Compound & Symmetry & Method & Result \\
\hline
TcFr$_{2}$Cl$_{6}$ & Fm$\bar{3}$m & r2SCAN+rVV10 & mean on site force constant (Fr) 32 N/m; mean on site force constant (Tc) 291 N/m; mean on site force constant (Cl) 79 N/m \\
HfBaSe$_{3}$ & P$\bar{1}$ & r2SCAN+rVV10 & mean on site force constant (Ba) 37 N/m; mean on site force constant (Hf) 157 N/m; mean on site force constant (Se) 99 N/m \\
FeLi$_{4}$SbO$_{6}$ & C2 & r2SCAN+U & mean on site force constant (Li) 49 N/m; mean on site force constant (Fe) 273 N/m; mean on site force constant (Sb) 629 N/m; mean on site force constant (O) 200 N/m \\
PaCs$_{2}$Cl$_{6}$ & Fm$\bar{3}$m & r2SCAN+rVV10 & mean on site force constant (Cs) 21 N/m; mean on site force constant (Pa) 267 N/m; mean on site force constant (Cl) 61 N/m \\
CoGa2S4 & I-42m & r²SCAN & mean on site force constant (Co) 150 N/m; mean on site force constant (Ga) 177 N/m; mean on site force constant (S) 155 N/m \\
CaCTeO$_{5}$ & Pbca & r²SCAN & mean on site force constant (Ca) 111 N/m; mean on site force constant (C) 880 N/m; mean on site force constant (Te) 437 N/m; mean on site force constant (O) 320 N/m \\
Pt5InSi & P4/mmm & r²SCAN & mean on site force constant (Pt) 163 N/m; mean on site force constant (In) 129 N/m; mean on site force constant (Si) 190 N/m \\
CdCsAsO$_{4}$ & P2$_{1}$/m & r²SCAN & mean on site force constant (Cs) 36 N/m; mean on site force constant (Cd) 125 N/m; mean on site force constant (As) 769 N/m; mean on site force constant (O) 230 N/m \\
USr$_{2}$Rb$_{3}$O$_{6}$ & C2/m & r2SCAN+U & mean on site force constant (Rb) 46 N/m; mean on site force constant (Sr) 126 N/m; mean on site force constant (U) 474 N/m; mean on site force constant (O) 113 N/m \\
Ba$_{4}$OF$_{6}$ & P4$_{2}$/nmc & r²SCAN & mean on site force constant (Ba) 112 N/m; mean on site force constant (O) 92 N/m; mean on site force constant (F) 53 N/m \\
nadorite (PbSbO$_{2}$Cl) & - & r²SCAN & mean on site force constant (Pb) 80 N/m; mean on site force constant (Sb) 264 N/m; mean on site force constant (O) 152 N/m; mean on site force constant (Cl) 32 N/m \\
Sn$_{2}$CuSr & Cmcm & r²SCAN & mean on site force constant (Sr) 54 N/m; mean on site force constant (Cu) 67 N/m; mean on site force constant (Sn) 97 N/m \\
SrB$_{2}$S$_{4}$ & Cccm & r²SCAN & mean on site force constant (Sr) 71 N/m; mean on site force constant (B) 247 N/m; mean on site force constant (S) 184 N/m \\
double perovskite OsLa$_{2}$LiO$_{6}$ & - & r²SCAN & mean on site force constant (Li) 48 N/m; mean on site force constant (La) 169 N/m; mean on site force constant (Os) 647 N/m; mean on site force constant (O) 178 N/m \\
Y6IrO12 & R-3 & r²SCAN & mean on site force constant (Y) 234 N/m; mean on site force constant (Ir) 683 N/m; mean on site force constant (O) 185 N/m \\
AlAsTe & Pca21 & r²SCAN & mean on site force constant (Al) 96 N/m; mean on site force constant (As) 149 N/m; mean on site force constant (Te) 116 N/m \\
CrBeCsSe$_{3}$ & Cmcm & r2SCAN+rVV10 & mean on site force constant (Cs) 35 N/m; mean on site force constant (Be) 104 N/m; mean on site force constant (Cr) 149 N/m; mean on site force constant (Se) 117 N/m \\
Dy3Ni13B2 & P6/mmm & r²SCAN & mean on site force constant (Dy) 115 N/m; mean on site force constant (Ni) 157 N/m; mean on site force constant (B) 184 N/m \\
Co$_{3}$Cr$_{4}$P$_{6}$O$_{24}$ & P$\bar{1}$ & r2SCAN+U & mean on site force constant (Co) 170 N/m; mean on site force constant (Cr) 368 N/m; mean on site force constant (P) 990 N/m; mean on site force constant (O) 363 N/m \\
SrB$_{2}$O$_{4}$ & Pbcn & r²SCAN & mean on site force constant (Sr) 120 N/m; mean on site force constant (B) 650 N/m; mean on site force constant (O) 395 N/m \\
Zn$_{4}$CsAs$_{3}$ & P4/mmm & r²SCAN & mean on site force constant (Cs) 25 N/m; mean on site force constant (Zn) 69 N/m; mean on site force constant (As) 106 N/m \\
CoMgCaF$_{6}$ & P$\bar{3}$1c & r2SCAN+U & mean on site force constant (Ca) 143 N/m; mean on site force constant (Mg) 204 N/m; mean on site force constant (Co) 223 N/m; mean on site force constant (F) 109 N/m \\
WCl$_{3}$ & P1 & r2SCAN+U+rVV10 & mean on site force constant (W) 291 N/m; mean on site force constant (Cl) 120 N/m \\
Cr$_{2}$MnZnO$_{6}$ & R3 & r2SCAN+U & mean on site force constant (Zn) 154 N/m; mean on site force constant (Mn) 450 N/m; mean on site force constant (Cr) 359 N/m; mean on site force constant (O) 234 N/m \\
Bi$_{3}$Sc$_{4}$Te & Cmmm & r2SCAN+rVV10 & mean on site force constant (Sc) 82 N/m; mean on site force constant (Bi) 118 N/m; mean on site force constant (Te) 96 N/m \\
rock-salt SnAs & Fm-3m & r²SCAN & mean on site force constant (Sn) 67 N/m; mean on site force constant (As) 72 N/m \\
Na$_{2}$BO$_{4}$H$_{4}$Cl & P4/nmm & r²SCAN & mean on site force constant (Na) 47 N/m; mean on site force constant (H) 284 N/m; mean on site force constant (B) 539 N/m; mean on site force constant (O) 470 N/m; mean on site force constant (Cl) 53 N/m \\
Ag3AsO4 & C2/c & r²SCAN & mean on site force constant (Ag) 84 N/m; mean on site force constant (As) 700 N/m; mean on site force constant (O) 224 N/m \\
tetragonal Y$_{2}$Ge$_{2}$O$_{7}$ & - & r²SCAN & mean on site force constant (Y) 239 N/m; mean on site force constant (Ge) 578 N/m; mean on site force constant (O) 250 N/m \\
C15 ZrFe2 & Fd-3m & r²SCAN & mean on site force constant (Zr) 149 N/m; mean on site force constant (Fe) 156 N/m \\
C$_{12}$H$_{8}$S$_{4}$ & P$\bar{1}$ & r2SCAN+rVV10 & mean on site force constant (C) 735 N/m; mean on site force constant (H) 227 N/m; mean on site force constant (S) 223 N/m \\
CaTiB$_{2}$O$_{6}$ & R$\bar{3}$ & r²SCAN & mean on site force constant (Ca) 110 N/m; mean on site force constant (Ti) 351 N/m; mean on site force constant (B) 603 N/m; mean on site force constant (O) 327 N/m \\